Calculated properties

| formula | symmetry | case | method | remark | theoretical band gap E$_{g}$ [eV] | experimental value |
|---|---|---|---|---|---|---|
| W$_{2}$MoSi$_{6}$ (tungsten molybdenum silicide) | C222, No. 21 | under biaxial strain of -2% in the (001) plane | PBE | - | 0.0 | - |
| PdNb$_{2}$Se$_{6}$ (palladium niobium selenide) | - | two-dimensional crystal, in the PdNb$_{2}$S$_{6}$ lattice | r2SCAN | - | 0.0 | - |
| CdSn$_{3}$O$_{4}$ (cadmium tin oxide) | - | two-dimensional crystal, in the PbSn$_{3}$O$_{4}$ lattice | HSE06@PBE | - | 2.5 | - |
| MoCo2 | Fd-3m | +0.75% uniaxial strain along [001] | BLYP | - | 0.0 | - |
| Sr2HfNbO6 | #87 | - | revTPSS | - | 0.0 | - |
| Pb$_{2}$AsVO$_{6}$ | Pmm2, No. 25 | - | PBEsol | - | 0.0 | - |
| BaAg$_{2}$TiSe$_{4}$ (barium silver titanium selenide) | I222, No. 23 | (001) biaxial strain, ε$_{∥}$ = +2%, ε$_{⊥}$ = 0 | PBEsol | doubtful: the gap is so narrow that the bands may be crossed or inverted | 0.1 | - |
| ZrGeSb | P4/nmm, No. 129 | +1.5% shear deformation between [100] and [001] | PBE | - | 0.0 | - |
| MgY2S4 | Fd-3m | on the lattice of MgSc2S4 | HSE06 | - | 2.5 | unstrained MgY2S4 (monoclinic): band gap = 2.38 eV |
| Sc$_{2}$GaAlO$_{6}$ (scandium gallium aluminum oxide) | P-6m2, No. 187 | (0001) biaxial strain, ε$_{∥}$ = -3.6%, ε$_{⊥}$ = 0 | HSE06 | - | 5.5 | - |
| CsP4F13 | I-4 | on the lattice of CsAs4F13 | HSE06@PBE | - | 6.2 | - |
| intermetallic Ta$_{3}$Ag | Pm-3m, No. 221 | - | r2SCAN | - | 0.0 | - |